At the r²SCAN level, LiSrH2F (space group P4mm) shows a magnetic moment per atom of 0.00 μ_B/atom.
At the r²SCAN level, TlSb2 (space group Imma) shows a formation energy from the elements of 0.10 eV atom⁻¹.